Computed values

SrZrO3 (strontium zirconium oxide) [I4/mcm], fixed SrTiO3 cell / DFT-HSE06 / theoretical band-gap energy: 5.71 eV
ordered Ge2.5Si0.5N4 [R-3m], +3% biaxial strain in (0001), no Poisson relaxation / HSE06@PBE / theoretical lowest direct band-gap energy E_dir: 2.842 eV